Simulation summary

An O atom (bonded to 3 Ga; 3.50 Å from the defect) at interstitial H (charge +1; as a hydroxyl; nearest metals Ga at 2.4 Å, Ga at 2.4 Å, Ga at 2.7 Å, Ga at 2.7 Å and Ga at 2.7 Å) in am-Ga2O3 was studied in r2SCAN (remark: such values missed their lab check; a learned potential made the glass), where its quadrupole coupling C_Q of ¹⁷O equals 5.93 MHz and its field-gradient asymmetry η equals 0.65.
Within r2SCAN, an O atom (bonded to 1 Ga and 3 Zn; to 1 Ga and 2 Zn without the defect; 2.38 Å from the defect) at interstitial H (charge -1; as H on metal; nearest metals Zn at 1.7 Å, Ga at 1.7 Å, Zn at 2.8 Å, Zn at 2.9 Å and Ga at 3.1 Å) in amorphous multicomponent oxide with In, Ga and Zn cations in a mole ratio of 5:1:3 (remark: such values missed their lab check; a learned potential made the glass; usually not the lowest form at this charge; includes a lasting rearrangement of the glass; the sign means little, as η is near 1) is found to have a quadrupole coupling C_Q of ¹⁷O of 1.69 MHz and a field-gradient asymmetry η of 0.90.
Within r2SCAN, an O atom (bonded to 2 In and 1 Ga; 3.38 Å from the defect) at an O vacancy (charge 0; the missing O was bonded to 1 In and 2 Ga; nearest metals In at 1.7 Å, Ga at 1.8 Å, Ga at 2.5 Å, Ga at 3.3 Å and In at 3.4 Å) in amorphous In-Ga-O with In:Ga = 2:1 (remark: such values missed their lab check; a learned potential made the glass; includes a lasting rearrangement of the glass) is found to have a quadrupole coupling C_Q of ¹⁷O of 3.66 MHz and a field-gradient asymmetry η of 0.09.
Within HSE06 on r²SCAN geometries, an O atom (bonded to 1 In and 2 Ga; 3.18 Å from the defect) at an O vacancy (charge +2; the missing O was bonded to 2 In and 1 Ga; nearest metals Ga at 2.1 Å, In at 2.4 Å, In at 2.7 Å, Ga at 3.0 Å and Ga at 3.4 Å) in amorphous In-Ga-O with In:Ga = 1:2 (remark: such values missed their lab check; a learned potential made the glass) is found to have a quadrupole coupling C_Q of ¹⁷O of 4.63 MHz.
Within r2SCAN, an O atom (bonded to 1 In, 1 Ga and 1 Zn; 2.48 Å from the defect) at interstitial H (charge -1; as H on metal; nearest metals Ga at 1.7 Å, Ga at 2.0 Å, Zn at 2.9 Å, Ga at 2.9 Å and Ga at 3.4 Å) in low-density a-InGaZnO4 model with ρ = 5.53 g·cm⁻³ (remark: such values missed their lab check; a learned potential made the glass; usually not the lowest form at this charge; includes a lasting rearrangement of the glass) is found to have a quadrupole coupling C_Q of ¹⁷O of 4.01 MHz and a field-gradient asymmetry η of 0.18.
An O atom (bonded to 2 In, 1 Ga and 1 Zn at 1.91 to 2.53 Å) in amorphous multicomponent oxide with In, Ga and Zn cations in a mole ratio of 2:1:1 (quenched structure 1, no defects) was studied in HSE06 on r²SCAN geometries (remark: such values missed their lab check; a learned potential made the glass), where its quadrupole coupling C_Q of ¹⁷O equals 4.60 MHz.
Within r2SCAN, an O atom (bonded to 2 In and 1 Zn; 2.69 Å from the defect) at an O vacancy holding one H (charge +1; as H on metal; the missing O was bonded to 2 In and 1 Zn; nearest metals Zn at 1.9 Å, In at 1.9 Å, In at 2.1 Å, Zn at 3.4 Å and Zn at 3.5 Å) in amorphous In-Zn oxide (In:Zn = 1:1) (remark: such values missed their lab check; a learned potential made the glass) is found to have a quadrupole coupling C_Q of ¹⁷O of 4.38 MHz and a field-gradient asymmetry η of 0.69.
An O atom (bonded to 2 In and 2 Zn at 1.92 to 2.23 Å) in amorphous multicomponent oxide with In, Ga and Zn cations in a mole ratio of 3:1:2 (quenched structure 2, no defects) was studied in r2SCAN (remark: such values missed their lab check; a learned potential made the glass), where its quadrupole coupling C_Q of ¹⁷O equals -1.77 MHz and its field-gradient asymmetry η equals 0.40.
Within r2SCAN, an O atom (bonded to 2 In and 1 Ga at 1.80 to 2.20 Å) in amorphous multicomponent oxide with In, Ga and Zn cations in a mole ratio of 1:3:2 (quenched structure 5, no defects) (remark: such values missed their lab check; a learned potential made the glass) is found to have a quadrupole coupling C_Q of ¹⁷O of 4.29 MHz and a field-gradient asymmetry η of 0.29.
An O atom (bonded to 3 In and 1 Ga; 3.59 Å from the defect) at an O vacancy (charge 0; the missing O was bonded to 2 In and 1 Ga; nearest metals In at 1.7 Å, In at 1.8 Å, Ga at 2.4 Å, In at 3.0 Å and Ga at 3.4 Å) in amorphous multicomponent oxide with In, Ga and Zn cations in a mole ratio of 3:2:1 was studied in LAK on r²SCAN geometries (remark: such values missed their lab check; a learned potential made the glass), where its quadrupole coupling C_Q of ¹⁷O equals -2.00 MHz.
Within r²SCAN with semicore states, an O atom (bonded to 4 Zn at 1.95 to 2.03 Å) in amorphous In-Zn-O with In:Zn = 1:5 (quenched structure 1, no defects) (remark: such values missed their lab check; a learned potential made the glass) is found to have a quadrupole coupling C_Q of ¹⁷O of -2.12 MHz.
Within HSE06 on r²SCAN geometries, an O atom (bonded to 2 In and 2 Ga at 2.00 to 2.24 Å) in amorphous multicomponent oxide with In, Ga and Zn cations in a mole ratio of 4:1:1 (quenched structure 2, no defects) (remark: such values missed their lab check; a learned potential made the glass) is found to have a quadrupole coupling C_Q of ¹⁷O of 2.59 MHz.
Within LAK on r²SCAN geometries, an O atom (bonded to 4 Zn; to 1 In and 3 Zn without the defect; 3.52 Å from the defect) at an O vacancy (charge +2; the missing O was bonded to 2 In and 2 Zn; nearest metals In at 2.1 Å, Zn at 2.6 Å, Zn at 2.6 Å, In at 2.7 Å and Zn at 3.2 Å) in amorphous In-Zn-O with In:Zn = 1:3 (remark: such values missed their lab check; a learned potential made the glass; includes a lasting rearrangement of the glass) is found to have a quadrupole coupling C_Q of ¹⁷O of -2.38 MHz.
Within r2SCAN, an O atom (bonded to 2 In and 2 Ga; 3.55 Å from the defect) at an O vacancy holding two H (charge +2; as one H on metal and a hydroxyl; the missing O was bonded to 3 Ga; nearest metals Ga at 1.8 Å, Ga at 2.4 Å, Ga at 2.8 Å, Ga at 2.9 Å and Ga at 3.1 Å) in amorphous In-Ga-Zn oxide (In:Ga:Zn = 1:4:1) (remark: such values missed their lab check; a learned potential made the glass; the sign means little, as η is near 1) is found to have a quadrupole coupling C_Q of ¹⁷O of -2.08 MHz and a field-gradient asymmetry η of 0.95.
Within r2SCAN, an O atom (bonded to 2 In and 1 Zn; 3.17 Å from the defect) at interstitial H (charge +1; as a hydroxyl; nearest metals Zn at 2.4 Å, In at 2.4 Å, In at 2.7 Å, In at 2.8 Å and In at 3.0 Å) in amorphous multicomponent oxide with In, Ga and Zn cations in a mole ratio of 4:2:3 (remark: such values missed their lab check; a learned potential made the glass) is found to have a quadrupole coupling C_Q of ¹⁷O of -5.40 MHz and a field-gradient asymmetry η of 0.80.
Within r2SCAN, an O atom (bonded to 2 In and 1 Ga; 2.73 Å from the defect) at an O vacancy holding one H (charge -1; as H on metal; the missing O was bonded to 4 In; nearest metals In at 2.1 Å, In at 2.3 Å, In at 2.3 Å, In at 2.6 Å and Ga at 3.1 Å) in amorphous In-Ga-O with In:Ga = 1:1 (remark: such values missed their lab check; a learned potential made the glass; it may ionize in a larger cell; metals trap two of the electrons, and in HSE06 such forms are almost never as stable as charge +1) is found to have a quadrupole coupling C_Q of ¹⁷O of 5.95 MHz and a field-gradient asymmetry η of 0.23.
Within HSE06 on r²SCAN geometries, an O atom (bonded to 1 In and 3 Zn; 3.47 Å from the defect) at interstitial H (charge -1; as a hydroxyl; nearest metals Zn at 2.5 Å, In at 2.6 Å, Ga at 2.6 Å, Zn at 2.6 Å and Zn at 2.7 Å) in amorphous multicomponent oxide with In, Ga and Zn cations in a mole ratio of 2:1:2 (remark: such values missed their lab check; a learned potential made the glass; it may ionize in a larger cell; metals trap two of the electrons, and in HSE06 such forms are almost never as stable as charge +1) is found to have a quadrupole coupling C_Q of ¹⁷O of -2.92 MHz.
An O atom (bonded to 3 In and 1 Zn; 2.65 Å from the defect) at an O vacancy holding one H (charge -1; as H on metal; the missing O was bonded to 2 In and 2 Zn; nearest metals Zn at 1.9 Å, Zn at 2.0 Å, In at 2.2 Å, In at 2.4 Å and Zn at 3.3 Å) in amorphous In-Zn-O with In:Zn = 1:2 was studied in HSE06 on r²SCAN geometries (remark: such values missed their lab check; a learned potential made the glass; it may ionize in a larger cell; metals trap two of the electrons, and in HSE06 such forms are almost never as stable as charge +1), where its quadrupole coupling C_Q of ¹⁷O equals 3.27 MHz.
Within r2SCAN, an O atom (bonded to 2 In and 1 Ga; 3.10 Å from the defect) at interstitial H (charge +1; as a hydroxyl; nearest metals Ga at 2.5 Å, In at 2.7 Å, Ga at 2.9 Å, Ga at 3.2 Å and In at 3.2 Å) in amorphous In-Ga-O with In:Ga = 3:1 (remark: such values missed their lab check; a learned potential made the glass) is found to have a quadrupole coupling C_Q of ¹⁷O of 5.28 MHz and a field-gradient asymmetry η of 0.09.
An O atom (bonded to 3 Ga; 3.64 Å from the defect) at interstitial H (charge -1; as H on metal; nearest metals Ga at 1.7 Å, Ga at 2.0 Å, Ga at 2.5 Å, Zn at 2.9 Å and Ga at 3.1 Å) in amorphous Ga-Zn-O with Ga:Zn = 5:1 was studied in LAK on r²SCAN geometries (remark: such values missed their lab check; a learned potential made the glass; usually not the lowest form at this charge), where its quadrupole coupling C_Q of ¹⁷O equals 4.22 MHz.
Within LAK on r²SCAN geometries, an O atom (of a hydroxyl; neighbours Ga at 1.99 Å (which has 5 O), In at 2.23 Å (4 O), In at 2.33 Å (6 O); H at 1.033 Å; 1.03 Å from the defect) at an O vacancy holding two H (charge +2; as one H on metal and a hydroxyl; the missing O was bonded to 3 In and 1 Zn; nearest metals In at 1.9 Å, In at 2.3 Å, Zn at 2.6 Å, In at 2.8 Å and In at 3.4 Å) in amorphous In-Ga-Zn oxide (In:Ga:Zn = 10:1:1) (remark: such values missed their lab check; a learned potential made the glass; the sign means little, as η is near 1) is found to have a quadrupole coupling C_Q of ¹⁷O of -2.51 MHz and a field-gradient asymmetry η of 0.98.
An O atom (bonded to 3 In and 1 Zn at 2.08 to 2.20 Å) in amorphous In-Zn oxide (In:Zn = 5:1) (defect-free, quenched sample 2) was studied in LAK on r²SCAN geometries (remark: such values missed their lab check; a learned potential made the glass), where its quadrupole coupling C_Q of ¹⁷O equals 4.82 MHz.
Within HSE06 on r²SCAN geometries, an O atom (bonded to 1 In, 1 Ga and 2 Zn at 1.89 to 2.12 Å) in amorphous multicomponent oxide with In, Ga and Zn cations in a mole ratio of 1:1:2 (quenched structure 6, no defects) (remark: such values missed their lab check; a learned potential made the glass; the sign means little, as η is near 1) is found to have a quadrupole coupling C_Q of ¹⁷O of -2.81 MHz.
An O atom (bonded to 3 In; to 4 In without the defect; 3.76 Å from the defect) at interstitial H (charge +1; as a hydroxyl; nearest metals In at 2.6 Å, In at 2.6 Å, In at 2.7 Å, In at 3.1 Å and In at 3.3 Å) in amorphous In2O3 was studied in r2SCAN (remark: such values missed their lab check; a learned potential made the glass), where its quadrupole coupling C_Q of ¹⁷O equals 4.80 MHz and its field-gradient asymmetry η equals 0.72.